Calculated properties

## Ag2HgGeTe3S(010) surface (Cm, #8)
RPBE results
remark: relaxed again to an a axis 9% longer than its try's
H adsorption energy (RPBE): 0.56 eV

## Ti4CuGa11 (I4/mmm), (111) surface
RPBE results
H adsorption energy (RPBE): -0.10 eV

## MgHf3Zn2Al18(001) surface (Pmm2, #25), slab: large
RPBE results
H adsorption energy (RPBE): 0.20 eV
N adsorption energy (RPBE): -0.92 eV
RPBE adsorption energy difference E_ads(H) − E_ads(N): 1.12 eV

## CuGeSbTe(0001) surface (R3m, #160), slab: large
RPBE results
remark: relaxed again to a volume 9% larger than its try's
H adsorption energy (RPBE): 0.61 eV
energy of adsorption of CO (GGA-RPBE): -0.53 eV
relative adsorption energy E_ad(H) − E_ad(CO) at the RPBE level: 1.13 eV

## Hf2Ni3Pd3(0001) surface (P3m1, #156), slab: large
RPBE results
H adsorption energy (RPBE): -0.52 eV
energy of adsorption of CO (GGA-RPBE): -1.03 eV
relative adsorption energy E_ad(H) − E_ad(CO) at the RPBE level: 0.51 eV

## ordered CoAs0.25P0.75(001) surface (P21/m, #11)
RPBE results
H adsorption energy (RPBE): -0.01 eV

## Th2In5Te2(001) surface (I4/mmm, #139), slab: large
RPBE results
H adsorption energy (RPBE): 0.15 eV
energy of adsorption of CO (GGA-RPBE): -0.32 eV
relative adsorption energy E_ad(H) − E_ad(CO) at the RPBE level: 0.46 eV

## Ca16Bi12Sc15TaS20 (R3m), (01-18) surface
RPBE results
H adsorption energy (RPBE): -0.23 eV

## Sc2ZrN (Immm), (001) surface
RPBE results
H adsorption energy (RPBE): -0.78 eV

## Ge12Sb(001) surface (C2/m, #12)
RPBE results
remark: relaxed again to a volume 9% larger than its try's
H adsorption energy (RPBE): -0.16 eV
energy of adsorption of OH (GGA-RPBE): -0.14 eV
relative adsorption energy E_ad(H) − E_ad(OH) at the RPBE level: -0.02 eV

## SrPdSi (P213, #198)
RPBE results
H adsorption energy (RPBE): -0.35 eV

## CuNi2Se6(001) surface (Pbca, #61), slab: large
RPBE results
H adsorption energy (RPBE): 0.36 eV
energy of adsorption of CO (GGA-RPBE): -0.42 eV
relative adsorption energy E_ad(H) − E_ad(CO) at the RPBE level: 0.78 eV